Relaxed structures from a DFT study of a neutral Te atom on Ge's site in Cl-covered Ge(001)-2×1

They can include metastable forms and reference structures, such as a clean host or a free molecule. Learned potentials proposed many of the starting structures, and made any amorphous part.

A slab (Cl8Ge111H16Te), relaxed in r2SCAN+rVV10 with the first 32 atoms held:
136
Lattice="11.3144 0 0 0 11.3144 0 0 0 35" pbc="T T F"
H 3.415 0.586 6
H 9.072 0.586 6
H 5.071 2.242 6
H 10.728 2.242 6
H 0.586 3.415 6
H 6.244 3.415 6
H 2.242 5.071 6
H 7.899 5.071 6
H 3.415 6.244 6
H 9.072 6.244 6
H 5.071 7.899 6
H 10.728 7.899 6
H 0.586 9.072 6
H 6.244 9.072 6
H 2.242 10.728 6
H 7.899 10.728 6
Ge 4.243 1.414 7
Ge 9.9 1.414 7
Ge 1.414 4.243 7
Ge 7.072 4.243 7
Ge 4.243 7.072 7
Ge 9.9 7.072 7
Ge 1.414 9.9 7
Ge 7.072 9.9 7
Ge 0 0 8.414
Ge 5.657 0 8.414
Ge 2.829 2.829 8.414
Ge 8.486 2.829 8.414
Ge 0 5.657 8.414
Ge 5.657 5.657 8.414
Ge 2.829 8.486 8.414
Ge 8.486 8.486 8.414
Ge 1.414 1.414 9.818
Ge 7.072 1.415 9.825
Ge 4.243 4.243 9.825
Ge 9.901 4.242 9.818
Ge 1.415 7.071 9.824
Ge 7.071 7.072 9.818
Ge 4.243 9.9 9.818
Ge 9.9 9.9 9.824
Ge 2.828 -0.001 11.225
Ge 8.485 0 11.238
Ge 0 2.828 11.226
Ge 5.658 2.829 11.239
Ge 2.829 5.657 11.238
Ge 8.486 5.658 11.224
Ge 0 8.486 11.238
Ge 5.657 8.485 11.226
Ge 4.237 1.408 12.642
Ge 9.905 1.419 12.645
Ge 1.41 4.236 12.644
Ge 7.079 4.25 12.645
Ge 4.248 7.076 12.645
Ge 9.895 7.066 12.642
Ge 1.419 9.905 12.645
Ge 7.065 9.895 12.644
Ge 0.008 0.008 14.058
Ge 2.821 2.819 14.056
Ge 8.494 2.837 14.058
Ge 11.306 5.649 14.054
Ge 5.666 5.665 14.058
Ge 2.837 8.494 14.058
Ge 8.478 8.478 14.054
Ge 5.647 11.307 14.056
Ge 7.065 1.419 15.445
Ge 4.247 4.237 15.445
Ge 1.414 7.069 15.445
Ge 9.897 9.9 15.445
Ge 1.417 1.412 15.495
Ge 9.905 4.242 15.494
Ge 7.071 7.077 15.494
Ge 4.241 9.902 15.495
Ge 8.479 0.003 16.842
Ge 2.832 5.65 16.842
Ge 0.002 8.488 16.845
Ge 2.83 0.001 16.923
Ge 0.007 2.829 16.92
Ge 5.65 2.822 16.861
Ge 8.482 5.653 16.911
Ge 5.658 8.492 16.92
Ge 4.263 1.434 18.318
Ge 9.873 1.386 18.288
Ge 7.047 4.218 18.297
Ge 1.465 4.252 18.302
Ge 4.215 7.045 18.288
Ge 9.923 7.094 18.283
Ge 1.388 9.874 18.296
Ge 7.08 9.951 18.302
Ge 8.421 2.763 19.71
Ge 5.591 5.592 19.71
Ge 0.074 5.719 19.683
Ge 2.799 8.448 19.703
Ge 8.547 8.56 19.683
Ge 11.277 11.284 19.703
Ge 5.693 0.055 19.753
Ge 2.883 2.864 19.753
Ge 10.008 4.157 20.921
Ge 6.986 7.179 20.921
Ge 1.404 1.404 21.029
Ge 4.233 9.89 21.029
Ge 1.441 7.062 21.227
Ge 9.891 9.927 21.227
Ge 7.038 1.458 21.296
Ge 4.287 4.209 21.296
Ge 2.787 11.272 22.399
Ge 11.308 2.788 22.452
Te 8.348 5.519 22.48
Ge 5.616 8.48 22.452
Ge 0 8.486 22.627
Ge 8.473 0.011 22.69
Ge 2.839 5.644 22.69
Ge 5.726 2.898 22.862
Ge 4.142 1.313 23.908
Ge 9.901 1.519 24.024
Ge 1.339 4.159 23.977
Ge 4.347 7.072 24.024
Ge 9.883 7.054 24.039
Ge 6.988 9.825 23.977
Ge 1.457 9.943 23.959
Ge 0.485 0.503 25.216
Ge 2.29 2.258 25.206
Ge 10.744 5.072 25.219
Ge 7.901 7.915 25.219
Ge 3.332 8.971 25.216
Ge 5.087 10.776 25.206
Ge 6.371 3.542 25.272
Ge 8.881 3.337 25.386
Ge 6.166 6.052 25.386
Cl 2.825 2.811 27.216
Cl 0.035 5.761 27.167
Cl 2.703 8.531 27.222
Cl 8.589 8.52 27.167
Cl 0.045 11.189 27.222
Cl 5.64 11.311 27.216
Cl 9.16 2.728 27.456
Cl 5.556 6.331 27.456

A slab (Cl8Ge111H16Te), relaxed in r2SCAN+rVV10 with the first 32 atoms held:
136
Lattice="11.3144 0 0 0 11.3144 0 0 0 35" pbc="T T F"
H 3.415 0.586 6
H 9.072 0.586 6
H 5.071 2.242 6
H 10.728 2.242 6
H 0.586 3.415 6
H 6.244 3.415 6
H 2.242 5.071 6
H 7.899 5.071 6
H 3.415 6.244 6
H 9.072 6.244 6
H 5.071 7.899 6
H 10.728 7.899 6
H 0.586 9.072 6
H 6.244 9.072 6
H 2.242 10.728 6
H 7.899 10.728 6
Ge 4.243 1.414 7
Ge 9.9 1.414 7
Ge 1.414 4.243 7
Ge 7.072 4.243 7
Ge 4.243 7.072 7
Ge 9.9 7.072 7
Ge 1.414 9.9 7
Ge 7.072 9.9 7
Ge 0 0 8.414
Ge 5.657 0 8.414
Ge 2.829 2.829 8.414
Ge 8.486 2.829 8.414
Ge 0 5.657 8.414
Ge 5.657 5.657 8.414
Ge 2.829 8.486 8.414
Ge 8.486 8.486 8.414
Ge 1.415 1.414 9.82
Ge 7.072 1.414 9.825
Ge 4.243 4.243 9.815
Ge 9.9 4.243 9.822
Ge 1.414 7.072 9.825
Ge 7.072 7.071 9.82
Ge 4.243 9.9 9.822
Ge 9.9 9.9 9.82
Ge 2.828 0 11.232
Ge 0.001 2.826 11.232
Ge 5.652 2.833 11.23
Ge 2.833 5.653 11.23
Ge 8.486 5.658 11.232
Ge 5.659 8.485 11.232
Ge 11.312 8.488 11.236
Ge 8.489 11.312 11.236
Ge 4.24 1.418 12.641
Ge 9.904 1.413 12.648
Ge 1.418 4.239 12.642
Ge 7.068 4.246 12.641
Ge 4.247 7.068 12.642
Ge 9.897 7.072 12.648
Ge 1.414 9.903 12.648
Ge 7.073 9.896 12.648
Ge 5.653 0.002 14.048
Ge 8.484 2.832 14.048
Ge 0.001 5.652 14.048
Ge 2.834 8.485 14.048
Ge 0.006 0.004 14.071
Ge 2.819 2.818 14.066
Ge 5.668 5.667 14.066
Ge 8.481 8.48 14.071
Ge 1.413 1.412 15.51
Ge 7.079 1.407 15.457
Ge 4.245 4.241 15.456
Ge 9.899 4.242 15.463
Ge 1.409 7.077 15.455
Ge 7.074 7.073 15.51
Ge 4.244 9.901 15.463
Ge 9.901 9.899 15.474
Ge 5.661 2.825 16.859
Ge 11.283 2.825 16.907
Ge 2.828 5.658 16.857
Ge 8.515 5.658 16.909
Ge 0.002 8.484 16.886
Ge 5.661 8.517 16.907
Ge 2.827 11.285 16.909
Ge 8.488 11.313 16.887
Ge 4.286 1.382 18.276
Ge 9.883 1.39 18.337
Ge 7.104 4.199 18.277
Ge 1.381 4.284 18.271
Ge 4.202 7.105 18.271
Ge 9.919 7.093 18.334
Ge 1.393 9.881 18.334
Ge 7.096 9.917 18.337
Ge 2.701 2.705 19.552
Ge 5.781 5.784 19.552
Ge 5.692 0.024 19.764
Ge 8.462 2.794 19.764
Ge 0.025 5.685 19.759
Ge 2.801 8.461 19.759
Ge 8.526 8.521 19.764
Ge 11.28 11.275 19.764
Ge 1.399 1.389 21.114
Ge 9.904 4.238 21.09
Ge 7.096 7.087 21.114
Ge 4.248 9.896 21.09
Te 4.255 4.23 21.231
Ge 7.095 1.391 21.277
Ge 1.401 7.085 21.264
Ge 9.905 9.895 21.287
Ge 0 2.839 22.492
Ge 8.495 5.633 22.495
Ge 5.647 8.486 22.492
Ge 2.853 11.306 22.495
Ge 0.003 8.483 22.738
Ge 8.496 11.305 22.743
Ge 5.794 2.693 22.922
Ge 2.714 5.773 22.89
Ge 9.969 1.487 24.049
Ge 9.851 6.983 24.046
Ge 7 9.832 24.049
Ge 1.504 9.95 24.046
Ge 4.183 1.291 24.112
Ge 1.321 4.159 24.096
Ge 7.195 4.303 24.113
Ge 4.327 7.166 24.096
Ge 0.528 0.508 25.286
Ge 2.305 2.284 25.324
Ge 6.202 6.181 25.324
Ge 7.979 7.959 25.286
Ge 9.047 3.338 25.384
Ge 10.794 5.136 25.375
Ge 3.35 9.007 25.375
Ge 5.148 10.754 25.384
Cl 2.816 2.814 27.344
Cl 5.673 5.67 27.344
Cl 8.51 8.495 27.3
Cl 11.306 11.291 27.301
Cl 8.494 2.749 27.378
Cl 0.035 5.736 27.365
Cl 2.75 8.452 27.366
Cl 5.738 11.308 27.378

A slab (Cl8Ge111H16Te), relaxed in r2SCAN+rVV10 with the first 32 atoms held:
136
Lattice="11.3144 0 0 0 11.3144 0 0 0 35" pbc="T T F"
H 3.415 0.586 6
H 9.072 0.586 6
H 5.071 2.242 6
H 10.728 2.242 6
H 0.586 3.415 6
H 6.244 3.415 6
H 2.242 5.071 6
H 7.899 5.071 6
H 3.415 6.244 6
H 9.072 6.244 6
H 5.071 7.899 6
H 10.728 7.899 6
H 0.586 9.072 6
H 6.244 9.072 6
H 2.242 10.728 6
H 7.899 10.728 6
Ge 4.243 1.414 7
Ge 9.9 1.414 7
Ge 1.414 4.243 7
Ge 7.072 4.243 7
Ge 4.243 7.072 7
Ge 9.9 7.072 7
Ge 1.414 9.9 7
Ge 7.072 9.9 7
Ge 0 0 8.414
Ge 5.657 0 8.414
Ge 2.829 2.829 8.414
Ge 8.486 2.829 8.414
Ge 0 5.657 8.414
Ge 5.657 5.657 8.414
Ge 2.829 8.486 8.414
Ge 8.486 8.486 8.414
Ge 1.414 1.414 9.817
Ge 7.072 1.414 9.825
Ge 4.243 4.242 9.825
Ge 9.901 4.242 9.819
Ge 1.415 7.071 9.825
Ge 7.072 7.071 9.813
Ge 4.243 9.9 9.819
Ge 9.901 9.9 9.826
Ge 2.827 0.001 11.228
Ge 8.487 0.001 11.24
Ge 0.002 2.827 11.228
Ge 5.656 2.827 11.24
Ge 2.828 5.656 11.24
Ge 8.483 5.66 11.222
Ge 0.001 8.487 11.24
Ge 5.66 8.483 11.223
Ge 4.237 1.408 12.649
Ge 9.906 1.419 12.649
Ge 1.409 4.237 12.649
Ge 7.077 4.249 12.642
Ge 4.25 7.076 12.642
Ge 9.894 7.066 12.642
Ge 1.42 9.906 12.649
Ge 7.067 9.893 12.642
Ge 0.008 0.007 14.066
Ge 2.822 2.821 14.066
Ge 8.495 2.843 14.056
Ge 11.3 5.648 14.056
Ge 5.662 5.661 14.059
Ge 2.843 8.494 14.056
Ge 8.482 8.481 14.059
Ge 5.649 11.3 14.056
Ge 7.072 1.414 15.435
Ge 1.414 7.071 15.435
Ge 1.415 1.413 15.505
Ge 4.244 4.242 15.461
Ge 9.901 4.242 15.501
Ge 7.072 7.071 15.49
Ge 4.243 9.9 15.501
Ge 9.9 9.899 15.461
Ge 8.489 0.015 16.853
Ge 0 2.828 16.931
Ge 5.655 2.813 16.854
Ge 2.813 5.653 16.853
Ge 8.48 5.663 16.923
Ge 0.016 8.488 16.853
Ge 5.665 8.478 16.922
Ge 2.83 11.313 16.931
Ge 4.263 1.439 18.318
Ge 9.882 1.388 18.319
Ge 7.063 4.189 18.295
Ge 1.441 4.261 18.319
Ge 4.189 7.062 18.293
Ge 9.954 7.08 18.294
Ge 1.389 9.88 18.318
Ge 7.081 9.954 18.293
Ge 5.442 5.442 19.618
Ge 8.701 8.701 19.618
Ge 5.692 0.045 19.741
Ge 2.848 2.846 19.74
Ge 8.454 2.782 19.742
Ge 0.046 5.689 19.742
Ge 2.784 8.451 19.741
Ge 11.297 11.295 19.74
Ge 9.943 4.2 21.045
Ge 4.205 9.938 21.041
Ge 1.417 1.411 21.076
Te 7.077 7.066 21.068
Ge 7.074 1.412 21.256
Ge 4.194 4.191 21.295
Ge 1.416 7.069 21.256
Ge 9.952 9.948 21.295
Ge 2.824 0.004 22.47
Ge 0.011 2.818 22.472
Ge 8.647 5.496 22.606
Ge 5.507 8.636 22.594
Ge 8.486 0.019 22.724
Ge 5.663 2.806 22.724
Ge 2.809 5.657 22.724
Ge 0.023 8.48 22.724
Ge 4.179 1.331 24.033
Ge 9.969 1.492 24.035
Ge 1.336 4.173 24.035
Ge 1.497 9.963 24.033
Ge 7.133 4.257 24.086
Ge 9.886 7.009 24.086
Ge 4.267 7.126 24.078
Ge 7.016 9.876 24.078
Ge 0.528 0.521 25.276
Ge 2.307 2.3 25.276
Ge 6.186 6.18 25.272
Ge 7.962 7.957 25.272
Ge 3.342 9.017 25.348
Ge 5.125 10.801 25.348
Ge 9.025 3.333 25.356
Ge 10.809 5.118 25.356
Cl 2.843 2.832 27.29
Cl 5.673 5.672 27.299
Cl 8.471 8.47 27.299
Cl 11.311 11.3 27.29
Cl 5.652 0.053 27.358
Cl 8.504 2.763 27.368
Cl 0.065 5.638 27.368
Cl 2.775 8.49 27.358

A slab (Cl8Ge111H16Te), relaxed in r2SCAN+rVV10 with the first 32 atoms held:
136
Lattice="11.3144 0 0 0 11.3144 0 0 0 35" pbc="T T F"
H 3.415 0.586 6
H 9.072 0.586 6
H 5.071 2.242 6
H 10.728 2.242 6
H 0.586 3.415 6
H 6.244 3.415 6
H 2.242 5.071 6
H 7.899 5.071 6
H 3.415 6.244 6
H 9.072 6.244 6
H 5.071 7.899 6
H 10.728 7.899 6
H 0.586 9.072 6
H 6.244 9.072 6
H 2.242 10.728 6
H 7.899 10.728 6
Ge 4.243 1.414 7
Ge 9.9 1.414 7
Ge 1.414 4.243 7
Ge 7.072 4.243 7
Ge 4.243 7.072 7
Ge 9.9 7.072 7
Ge 1.414 9.9 7
Ge 7.072 9.9 7
Ge 0 0 8.414
Ge 5.657 0 8.414
Ge 2.829 2.829 8.414
Ge 8.486 2.829 8.414
Ge 0 5.657 8.414
Ge 5.657 5.657 8.414
Ge 2.829 8.486 8.414
Ge 8.486 8.486 8.414
Ge 1.413 1.412 9.822
Ge 7.071 1.419 9.822
Ge 4.247 4.242 9.822
Ge 9.898 4.241 9.82
Ge 1.415 7.072 9.826
Ge 7.069 7.07 9.82
Ge 4.24 9.899 9.822
Ge 9.9 9.901 9.826
Ge 8.483 0.007 11.232
Ge 5.649 2.82 11.242
Ge 11.309 2.825 11.229
Ge 2.836 5.655 11.231
Ge 8.483 5.655 11.231
Ge 5.653 8.481 11.229
Ge 11.31 8.482 11.242
Ge 2.823 11.309 11.237
Ge 1.419 4.236 12.626
Ge 7.068 4.24 12.646
Ge 7.064 9.904 12.626
Ge 4.233 1.405 12.658
Ge 9.902 1.412 12.655
Ge 4.24 7.074 12.655
Ge 9.891 7.063 12.651
Ge 1.41 9.897 12.66
Ge 0.01 5.644 14.041
Ge 8.472 8.495 14.042
Ge 2.799 2.81 14.061
Ge 8.482 2.831 14.064
Ge 5.659 5.654 14.065
Ge 2.824 8.482 14.08
Ge 5.638 11.285 14.061
Ge 11.309 11.311 14.08
Ge 1.405 1.401 15.516
Ge 7.081 1.373 15.451
Ge 9.937 4.223 15.467
Ge 4.2 4.254 15.451
Ge 1.397 7.06 15.474
Ge 7.05 7.108 15.467
Ge 4.229 9.892 15.516
Ge 9.888 9.885 15.474
Ge 5.489 2.662 16.77
Ge 8.62 5.791 16.785
Ge 11.296 2.807 16.947
Ge 2.79 5.636 16.896
Ge 5.634 8.468 16.947
Ge 11.307 8.48 16.887
Ge 8.462 11.277 16.896
Ge 2.797 11.284 16.951
Ge 9.885 1.329 18.335
Ge 1.403 4.236 18.344
Ge 4.155 7.059 18.335
Ge 1.37 9.859 18.35
Ge 7.062 9.891 18.344
Ge 4.206 1.379 18.379
Te 7.031 4.206 18.374
Ge 9.935 7.108 18.357
Ge 2.799 2.822 19.775
Ge 11.311 5.648 19.767
Ge 2.74 8.424 19.783
Ge 8.474 8.484 19.767
Ge 11.25 11.229 19.783
Ge 5.648 11.287 19.775
Ge 8.562 2.574 19.945
Ge 5.399 5.735 19.946
Ge 1.365 1.372 21.112
Ge 9.887 4.218 21.141
Ge 7.043 7.062 21.142
Ge 4.198 9.853 21.113
Ge 7.001 1.315 21.34
Ge 4.14 4.175 21.341
Ge 1.368 7.025 21.29
Ge 9.851 9.856 21.29
Ge 11.289 2.79 22.52
Ge 8.427 5.601 22.508
Ge 5.616 8.463 22.521
Ge 2.778 11.267 22.494
Ge 11.255 8.429 22.742
Ge 5.598 2.772 22.762
Ge 2.75 5.611 22.777
Ge 8.436 11.239 22.777
Ge 9.919 1.434 24.044
Ge 4.26 7.093 24.044
Ge 1.424 9.913 24.04
Ge 4.114 1.289 24.069
Ge 1.294 4.132 24.107
Ge 7.076 4.25 24.059
Ge 9.775 6.95 24.066
Ge 6.956 9.784 24.107
Ge 0.466 0.464 25.307
Ge 2.246 2.241 25.338
Ge 8.941 3.286 25.317
Ge 10.712 5.072 25.336
Ge 6.111 6.116 25.318
Ge 7.897 7.888 25.335
Ge 3.289 8.955 25.308
Ge 5.066 10.736 25.338
Cl 8.384 2.722 27.318
Cl 5.549 5.559 27.318
Cl 2.734 8.396 27.309
Cl 11.222 11.222 27.309
Cl 2.771 2.729 27.366
Cl 11.211 5.599 27.36
Cl 8.423 8.387 27.36
Cl 5.553 11.261 27.366

A slab (Cl8Ge111H16Te), relaxed in r2SCAN+rVV10 with the first 32 atoms held:
136
Lattice="11.3144 0 0 0 11.3144 0 0 0 35" pbc="T T F"
H 3.415 0.586 6
H 9.072 0.586 6
H 5.071 2.242 6
H 10.728 2.242 6
H 0.586 3.415 6
H 6.244 3.415 6
H 2.242 5.071 6
H 7.899 5.071 6
H 3.415 6.244 6
H 9.072 6.244 6
H 5.071 7.899 6
H 10.728 7.899 6
H 0.586 9.072 6
H 6.244 9.072 6
H 2.242 10.728 6
H 7.899 10.728 6
Ge 4.243 1.414 7
Ge 9.9 1.414 7
Ge 1.414 4.243 7
Ge 7.072 4.243 7
Ge 4.243 7.072 7
Ge 9.9 7.072 7
Ge 1.414 9.9 7
Ge 7.072 9.9 7
Ge 0 0 8.414
Ge 5.657 0 8.414
Ge 2.829 2.829 8.414
Ge 8.486 2.829 8.414
Ge 0 5.657 8.414
Ge 5.657 5.657 8.414
Ge 2.829 8.486 8.414
Ge 8.486 8.486 8.414
Ge 1.411 1.413 9.819
Ge 7.071 1.417 9.824
Ge 4.251 4.241 9.82
Ge 9.898 4.243 9.819
Ge 1.414 7.074 9.827
Ge 7.074 7.063 9.814
Ge 4.24 9.9 9.821
Ge 9.901 9.904 9.825
Ge 2.821 -0.001 11.232
Ge 8.489 0.009 11.236
Ge 5.654 2.825 11.245
Ge 11.309 2.826 11.227
Ge 2.845 5.661 11.226
Ge 8.488 5.659 11.233
Ge 0 8.492 11.243
Ge 5.653 8.468 11.214
Ge 1.434 4.232 12.611
Ge 7.077 4.244 12.65
Ge 7.072 9.874 12.607
Ge 4.237 1.399 12.653
Ge 9.899 1.426 12.662
Ge 4.242 7.081 12.658
Ge 9.904 7.067 12.651
Ge 1.414 9.908 12.662
Ge 0.047 5.653 14.02
Ge 5.643 11.247 14.022
Ge 0 0.012 14.079
Ge 2.806 2.814 14.058
Ge 8.482 2.842 14.084
Ge 5.665 5.662 14.064
Ge 2.828 8.496 14.083
Ge 8.487 8.5 14.052
Ge 7.053 1.343 15.407
Ge 4.179 4.29 15.449
Ge 1.401 1.423 15.522
Ge 9.964 4.258 15.451
Ge 1.411 7.072 15.472
Ge 7.021 7.145 15.48
Ge 4.236 9.899 15.519
Ge 9.89 9.912 15.482
Ge 5.454 2.655 16.724
Ge 8.659 5.878 16.768
Ge 8.468 0.001 16.899
Ge 2.818 5.692 16.918
Ge 0.011 8.505 16.88
Ge 2.813 11.313 16.945
Ge 11.301 2.833 16.958
Ge 5.612 8.486 16.98
Te 7.585 3.714 17.826
Ge 1.438 4.256 18.336
Ge 1.43 9.84 18.346
Ge 7.089 9.909 18.34
Ge 9.939 1.315 18.357
Ge 4.202 1.417 18.4
Ge 4.265 6.989 18.404
Ge 9.954 7.163 18.39
Ge 5.737 5.433 19.631
Ge 5.676 0.007 19.763
Ge 2.836 2.882 19.809
Ge 0.035 5.678 19.758
Ge 2.816 8.413 19.763
Ge 8.472 8.508 19.801
Ge 0.01 11.215 19.775
Ge 8.615 2.605 19.979
Ge 6.993 7.014 21.037
Ge 1.401 1.403 21.1
Ge 4.227 9.883 21.097
Ge 9.915 4.281 21.151
Ge 6.997 1.367 21.349
Ge 4.245 4.3 21.261
Ge 1.405 7.058 21.283
Ge 9.886 9.882 21.283
Ge 0 2.817 22.504
Ge 8.436 5.679 22.477
Ge 5.653 8.464 22.464
Ge 2.819 11.307 22.48
Ge 5.589 2.845 22.739
Ge 2.799 5.632 22.748
Ge 11.291 8.463 22.733
Ge 8.471 11.282 22.755
Ge 4.153 1.336 24.048
Ge 9.942 1.47 24.037
Ge 7.111 4.294 24.022
Ge 9.808 6.988 24.043
Ge 4.289 7.128 24.018
Ge 6.984 9.805 24.042
Ge 1.466 9.948 24.021
Ge 1.328 4.169 24.075
Ge 0.498 0.497 25.282
Ge 2.277 2.279 25.309
Ge 8.967 3.332 25.291
Ge 10.746 5.108 25.306
Ge 6.151 6.162 25.28
Ge 7.936 7.938 25.302
Ge 3.338 8.995 25.28
Ge 5.117 10.776 25.293
Cl 2.798 2.773 27.336
Cl 8.413 2.778 27.294
Cl 5.609 5.622 27.29
Cl 11.254 5.635 27.328
Cl 2.79 8.462 27.291
Cl 8.453 8.455 27.324
Cl 5.631 11.281 27.319
Cl 11.268 11.269 27.29

A slab (Cl8Ge111H16Te), relaxed in r2SCAN+rVV10 with the first 32 atoms held:
136
Lattice="11.3144 0 0 0 11.3144 0 0 0 35" pbc="T T F"
H 3.415 0.586 6
H 9.072 0.586 6
H 5.071 2.242 6
H 10.728 2.242 6
H 0.586 3.415 6
H 6.244 3.415 6
H 2.242 5.071 6
H 7.899 5.071 6
H 3.415 6.244 6
H 9.072 6.244 6
H 5.071 7.899 6
H 10.728 7.899 6
H 0.586 9.072 6
H 6.244 9.072 6
H 2.242 10.728 6
H 7.899 10.728 6
Ge 4.243 1.414 7
Ge 9.9 1.414 7
Ge 1.414 4.243 7
Ge 7.072 4.243 7
Ge 4.243 7.072 7
Ge 9.9 7.072 7
Ge 1.414 9.9 7
Ge 7.072 9.9 7
Ge 0 0 8.414
Ge 5.657 0 8.414
Ge 2.829 2.829 8.414
Ge 8.486 2.829 8.414
Ge 0 5.657 8.414
Ge 5.657 5.657 8.414
Ge 2.829 8.486 8.414
Ge 8.486 8.486 8.414
Ge 1.417 1.417 9.83
Ge 7.082 1.395 9.818
Ge 4.246 4.247 9.825
Ge 9.912 4.238 9.818
Ge 1.395 7.082 9.818
Ge 7.07 7.07 9.825
Ge 4.238 9.913 9.817
Ge 9.901 9.901 9.835
Ge 2.83 0.003 11.246
Ge 0.003 2.83 11.246
Ge 5.646 2.791 11.216
Ge 2.791 5.646 11.216
Ge 8.524 5.677 11.221
Ge 5.677 8.524 11.221
Ge 8.497 0.005 11.261
Ge 0.005 8.497 11.261
Ge 7.233 4.081 12.528
Ge 4.081 7.233 12.527
Ge 4.249 1.404 12.675
Ge 9.927 1.414 12.676
Ge 1.404 4.249 12.675
Ge 9.91 7.079 12.686
Ge 1.414 9.927 12.676
Ge 7.079 9.91 12.686
Ge 0.034 0.035 14.105
Ge 5.672 0.013 14.103
Ge 2.81 2.81 14.078
Ge 8.552 2.818 14.122
Ge 0.013 5.672 14.104
Te 5.701 5.702 14.097
Ge 8.537 8.537 14.108
Ge 2.818 8.552 14.121
Ge 7.098 1.424 15.506
Ge 1.425 7.098 15.505
Ge 9.942 9.942 15.515
Ge 1.431 1.431 15.558
Ge 4.121 4.12 15.639
Ge 9.933 4.271 15.554
Ge 4.271 9.933 15.554
Ge 7.264 7.264 15.743
Ge 8.522 0.031 16.927
Ge 0.031 8.522 16.926
Ge 2.863 0.037 16.988
Ge 5.715 2.832 16.951
Ge 0.037 2.863 16.988
Ge 2.832 5.715 16.951
Ge 8.57 5.677 17.043
Ge 5.678 8.57 17.043
Ge 9.912 1.43 18.374
Ge 4.302 1.461 18.392
Ge 1.461 4.301 18.392
Ge 7.086 4.259 18.392
Ge 4.259 7.085 18.392
Ge 9.989 7.134 18.409
Ge 1.43 9.911 18.373
Ge 7.134 9.989 18.409
Ge 0.009 0.008 19.79
Ge 5.736 0.09 19.831
Ge 8.501 2.838 19.804
Ge 2.902 2.902 19.794
Ge 0.09 5.735 19.831
Ge 5.665 5.665 19.807
Ge 2.838 8.501 19.804
Ge 8.559 8.559 19.799
Ge 1.455 1.455 21.115
Ge 9.942 4.288 21.129
Ge 7.115 7.115 21.122
Ge 4.288 9.941 21.129
Ge 7.118 1.473 21.326
Ge 4.282 4.282 21.31
Ge 1.473 7.117 21.326
Ge 9.944 9.944 21.304
Ge 2.87 0.046 22.503
Ge 0.046 2.87 22.503
Ge 8.526 5.702 22.509
Ge 5.702 8.526 22.509
Ge 8.537 0.049 22.761
Ge 5.705 2.886 22.774
Ge 2.887 5.705 22.774
Ge 0.049 8.537 22.761
Ge 4.219 1.395 24.056
Ge 10.019 1.527 24.064
Ge 1.395 4.219 24.056
Ge 7.182 4.368 24.077
Ge 9.88 7.053 24.055
Ge 4.368 7.182 24.077
Ge 7.054 9.88 24.055
Ge 1.527 10.019 24.064
Ge 0.577 0.577 25.325
Ge 2.353 2.353 25.319
Ge 9.061 3.403 25.315
Ge 10.839 5.181 25.309
Ge 6.244 6.244 25.339
Ge 8.019 8.019 25.321
Ge 3.403 9.061 25.315
Ge 5.181 10.839 25.309
Cl 0.052 0.052 27.343
Cl 5.716 0.06 27.322
Cl 2.896 2.896 27.327
Cl 8.542 2.875 27.334
Cl 0.06 5.716 27.322
Cl 2.875 8.542 27.334
Cl 8.569 8.569 27.326
Cl 5.719 5.718 27.357
